DFT results

Calculations on Rh4ScCa in #216 with r²SCAN yield a shear modulus of 63.3 GPa, a Young's modulus of 168 GPa, a Poisson ratio of 0.33, a density of 8.17 g/cm³, a hydrostatic bulk modulus of 162 GPa and a universal anisotropy index of 0.28.
With r²SCAN+U, we obtain for Mo2Ba3O8 in #5 an electron density of states mass of 5.3 m_e, an effective density of conduction states at 300 K of 3e+20 per cm³, a distance to the next conduction band of its spin of 0.00 eV, a hole mass of 22 m_e, a hole density of states mass of 17 m_e and an effective density of valence states at 300 K of 1.8e+21 per cm³.